We ran RPBE on a near-interface O vacancy at Al2O3 on cation-terminated In0.5Ga0.5As(001) (1.0 Å into the amorphous Al2O3 from interface 1, the upper cation-terminated (001) face of In0.5Ga0.5As against Al2O3, total charge 0, reaction: the O vacancy + H2 → 2 H on its cations) (remark: one path at one site in one model; not checked against measurements) and found that its energy change from the isolated neutral site and gaseous H2 to the initial state is 0.90 eV, its relative energy of the transition state (zero: separated neutral site and H2 gas molecule) is 1.24 eV and its final-state energy, E_FS, with the bare neutral site and H2 in the gas phase as the energy zero is -0.20 eV. When a regular Si-O bond near the SiO2/4H-SiC(11-20) interface (0.2 Å into the 4H-SiC from interface 1, total charge 0, reaction: Si-O + H2 → Si-H + H-O) is calculated with HSE06 (remark: one path at one site in one model; not checked against measurements), the energy change from the isolated neutral site and gaseous H2 to the initial state is 0.10 eV, the relative energy of the transition state (zero: separated neutral site and H2 gas molecule) is 3.22 eV and the final-state energy, E_FS, with the bare neutral site and H2 in the gas phase as the energy zero is 1.79 eV. We ran HISS on a normal Al-O bond in the near-interface region of Al2O3 on As-terminated GaAs(001) (2.7 Å into the amorphous Al2O3 from interface 1, the upper As-terminated (001) face of GaAs against Al2O3, total charge 0, reaction: Al-O + H2 → Al-H + H-O) (remark: one path at one site in one model; the bonds that change differ from those named; not checked against measurements) and found that its energy change from the isolated neutral site and gaseous H2 to the initial state is 0.31 eV, its relative energy of the transition state (zero: separated neutral site and H2 gas molecule) is 1.30 eV and its final-state energy, E_FS, with the bare neutral site and H2 in the gas phase as the energy zero is 0.33 eV. We ran HISS on an O vacancy defect near the interface of an amorphous SiO2 film with a β-Ga2O3(-201) substrate (5.1 Å into the amorphous SiO2 from interface 1, total charge 0, reaction: Si-Si + H2 → Si-H + H-Si) (remark: one path at one site in one model; the reactants have a lower arrangement; not checked against measurements) and found that its energy change from the isolated neutral site and gaseous H2 to the initial state is 0.49 eV. When an O vacancy in the interface region of SiO2 on relaxed Si0.25Ge0.75(001) (1.4 Å into the amorphous SiO2 from interface 1, total charge 0, reaction: Si-Si + H2 → Si-H + H-Si) is calculated with HSE06 (remark: one path at one site in one model; the reactants have a lower arrangement; not checked against measurements), the energy change from the isolated neutral site and gaseous H2 to the initial state is 0.10 eV.